Simulation summary

| crystal | case | method | Bader charge of As (ground state) [e] | change in the Bader charge of As (from the perfect crystal) [e] |
|---|---|---|---|---|
| gallium arsenide (GaAs) | defect pair of boron incorporated on the gallium sublattice and copper incorporated on the gallium sublattice, charge -2, atom: As with 1 B at 2.14 Å, 1 Cu at 2.38 Å and 2 Ga at 2.45 to 2.46 Å, 2.1 Å from the defect | r2SCAN meta-GGA | -0.45 | 0.22 |